| Crystal | System | Functional | Remark | net Mo atom uptake per ALD cycle at 200 °C [atoms/nm²] | net Mo atom uptake per ALD cycle at 300 °C [atoms/nm²] | net Mo atom uptake per ALD cycle at 400 °C [atoms/nm²] |
|---|---|---|---|---|---|---|
| thermal ALD of Mo on Mo(110) using MoO<sub>2</sub>F<sub>2</sub> followed by AlH<sub>3</sub>(N(CH<sub>3</sub>)<sub>3</sub>) | doses: 10 Pa for 2 s then 100 Pa for 10 s, with 5 s purges | a mean-field microkinetic model on r²SCAN+rVV10//rev-vdW-DF2 (worse than guessing on published processes) | this model missed its lab check; saturation is unsure, as dense layers rebuild the surface; the cycles deposit an excess of the co-reactant's metal, with solid Al2O3 favoured; the co-reactant alone keeps depositing its own metal | 0.00 | 0.00 | 0.00 |